Q: What does r²SCAN on HSE06 geometries give for Ca on Y's site next to interstitial H in cubic Y2O3 (Ia-3) (charge -1, spin 1/2, on the Y site with 6 O at a mean 2.28 Å, about C1 symmetry, nucleus: O with 4 Y at 2.25 to 2.32 Å, 2.76 Å from the atom with the most spin) (remark: this charge is never the stable one; in a test radical the isotropic part was over 25% off the all-electron value)?
A: The isotropic hyperfine parameter a for ¹⁷O is -7.87 MHz and the ¹⁷O dipolar hyperfine coupling T (A∥ = a_iso + 2T) is -4.50 MHz.

Q: What does rev-vdW-DF2//r²SCAN+rVV10 give for the reaction O-AlMe(OiPr)* + OH → O-Al(OH)(OiPr)* + Me (ligand's substitution by a radical; following O-H* + AlMe2(OiPr) → O-AlMe(OiPr)* + CH4; the grafted Al is bonded to one O and one OH of the surface) on alpha-cristobalite SiO2 (101) surface, single silanol coverage 4.9 /nm² (1.63 nm² simulation cell) (remark: not checked against measurements; a barrierless path may exist; an electron probably moves on adsorption; the saddle may be that of another motion; the surface has already gained unpaired spins)?
A: The transition-state energy relative to the adsorbed state is 0.37 eV.

Q: What does r²SCAN+rVV10 give for a threefold-coordinated Si atom with one dangling bond and three O neighbours, near the interface between SiO2 and Si(110) (4.3 Å into the amorphous SiO2 from interface 2, total charge 0, reaction: Si-H + HF → Si-F + H2) (remark: one path at one site in one model; not checked against measurements)?
A: The transition-state energy relative to the isolated neutral passivated site and gas-phase HF is 1.09 eV, the product-state energy referenced to the isolated neutral passivated defect and gaseous HF is -1.48 eV and the reaction energy for infinitely separated reactants and products is -1.49 eV.

Task: estimate the PBEsol result for the band of the antisymmetric C-H stretch of CH3 bonded to two Zn (the lower in wavenumber of 2 such; one mode per cell) at the reacting site after the step AlMe2* → AlMe* + Me* (earlier: AlMe3 monomer dissociates at its bond to Me) on bare amorphous InGaZnO4 (1.2 nm² cell) (remark: not checked against measurements; one small patch, and a learned potential made the glass; the product may have lower forms; rough, from few k-points).
Answer: IR band intensity per simulation cell (sum over both field directions parallel to the surface) 7.3 km/mol

Q: What does HSE06//r²SCAN+rVV10 give for the removal of one surface atom as NH3(g) on AlN(0001), with OH on three in four of the top Al atoms and H2O on the rest, after adsorbing 4.0 HCl per nm² (1.00 nm² cell) (remark: not checked against measurements; a rebuilt layer, which a real surface needn't reach; an upper bound; the polar slab has an unscreened field; the starting surface has a lower form)?
A: The removal energy at the easiest site found, with any ligands taken from the surface is 2.18 eV.

Task: estimate the rev-vdW-DF2 result for Ga_1 on monolayer WS2 (remark: the same calculation in r2SCAN+rVV10 missed its lab check on metal adatoms).
Answer: E_ads (vs. isolated atom, negative = bound) -1.052 eV

Q: What does r²SCAN molecular dynamics give for one impact of a neutral 50 eV Ar atom on Si0.5Ge0.5(100)-(2×1), with one Cl on each dimer atom (incident at 75° from the normal, on a line that passes 1.85 Å from Cl 1.9 Å above the top and 1.08 Å from Cl 2.0 Å above the top, slab at 0 K, depths below the host's highest atom, negative above it) (remark: one trajectory, not a mean)?
A: The total kinetic energy of the slab atoms after 180.9 fs is 2.58 eV, the total kinetic energy of the slab atoms after 223.9 fs is 2.62 eV and the total kinetic energy of the slab atoms after 559.9 fs is 2.17 eV.

Q: What does B3LYP-D4/C-PCM give for the second transition state in the aqueous cleavage of the Si-Si bond of Si(SiH3)2F-SiH3 (a cluster model of silicon) by water (helped by H3PO4) (3 further explicit waters, etchant at 1 mol/L, associative path; at this point: Si-Si breaks)?
A: The Si-Si bond distance (bond to the leaving group) is 3.575 angstrom and the imaginary-mode frequency νi (magnitude) is 76 cm⁻¹.